DFT results

According to r2SCAN+rVV10, Sn3PbSe4 (Pm, #6) has a bulk modulus of 32 GPa.